DFT results

clean (100) surface of TiN, reaction Mn(iPr-amd)2 → Mn(iPr-amd)* + iPr-amd* (Mn(iPr-amd)2 = bis(N,N'-diisopropylacetamidinato)manganese) at a full inhibitor layer of aniline (bound by aniline → C6H6N* + ½ H2; 4.5 per nm²), less one molecule per cell,, 1.78 nm² cell, gas at 10 Pa
functional: transition-state theory on r²SCAN+rVV10
remark: not checked against measurements; a surface atom is drawn up, over an unknown barrier; from a constrained structure, not a true saddle; the final products' energy is unknown; the top may be a constrained point on the way into the layer; with estimated vibrations
log10 of the site-normalised net rate (s⁻¹) at 150 °C, parallel reactions not considered: -49.1
log10 of the site-normalised net rate (s⁻¹) at 250 °C, parallel reactions not considered: -40.6
log10 of the site-normalised net rate (s⁻¹) at 350 °C, parallel reactions not considered: -34.9

amorphous HfO2 with 6.7×10¹⁴ OH/cm², reaction O-H* + HfCl4 → O-HfCl3* + HCl at a full inhibitor layer of benzotriazole (bound by benzotriazole + OH* → C6H4N3* + H2O; 4.2 per nm²), less one molecule per cell,, 1.19 nm² cell, gas at 10 Pa
functional: transition-state theory on optB88-vdW//r²SCAN+rVV10
remark: not checked against measurements; an unconfirmed saddle; one patch of a glass that a learned potential made; with estimated vibrations
log10 of the site-normalised net rate (s⁻¹) at 150 °C, parallel reactions not considered: -0.8
log10 of the site-normalised net rate (s⁻¹) at 250 °C, parallel reactions not considered: -1.0
log10 of the site-normalised net rate (s⁻¹) at 350 °C, parallel reactions not considered: -1.1

W (110), bare, reaction [C4H9S]* + MoO2Br2 → Br* + [C4H9S]MoO2Br at a full inhibitor layer of butanethiol (bound by BuSH → C4H9S* + ½ H2; 6.1 per nm²), 1.48 nm² cell, gas at 10 Pa
functional: transition-state theory on r²SCAN+rVV10
remark: not checked against measurements; from a constrained structure, not a true saddle; the adsorbed precursor is ionized, so this holds only at about one per cell; the separated products may be too high; the top may be a constrained point on the way into the layer; with estimated vibrations
log10 of the site-normalised net rate (s⁻¹) at 250 °C, parallel reactions not considered: -21.7
log10 of the site-normalised net rate (s⁻¹) at 400 °C, parallel reactions not considered: -17.1
log10 of the site-normalised net rate (s⁻¹) at 550 °C, parallel reactions not considered: -14.2

amorphous SiO2 with 4.1×10¹⁴ OH/cm², reaction [C8H17O3P]H* + HfCp(NMe2)3 → [C8H17O3P]Hf(C5H5)(NMe2)2* + HNMe2 (HfCp(NMe2)3 = (cyclopentadienyl)tris(dimethylamido)hafnium) at a full inhibitor layer of octylphosphonic acid (bound by OctPO3H2 + OH* → PC8H18O3* + H2O; 4.1 per nm²), 1.45 nm² cell, gas at 10 Pa
functional: transition-state theory on r²SCAN+rVV10
remark: not checked against measurements; from a constrained structure, not a true saddle; one patch of a glass that a learned potential made; the final products' energy is unknown; the slab has a lower form; with estimated vibrations
log10 of the site-normalised net rate (s⁻¹) at 150 °C, parallel reactions not considered: -52.2
log10 of the site-normalised net rate (s⁻¹) at 250 °C, parallel reactions not considered: -43.2
log10 of the site-normalised net rate (s⁻¹) at 350 °C, parallel reactions not considered: -37.1

Cu (111), bare, reaction C5H7N2* + H2O → IMe + OH* at a full inhibitor layer of 1,3-dimethylimidazol-2-ylidene (bound by IMe → C5H7N2* + ½ H2; 3.4 per nm²), 1.48 nm² cell, gas at 10 Pa
functional: transition-state theory on rev-vdW-DF2//r²SCAN+rVV10
remark: r2SCAN+rVV10 missed its lab check on layers' densities and losses; the loss may only thin the layer
log10 of the site-normalised net rate (s⁻¹) at 150 °C, parallel reactions not considered: -4.7
log10 of the site-normalised net rate (s⁻¹) at 250 °C, parallel reactions not considered: -3.7
log10 of the site-normalised net rate (s⁻¹) at 350 °C, parallel reactions not considered: -3.0
log10 of the site-normalised net rate (s⁻¹) at 450 °C, parallel reactions not considered: -2.5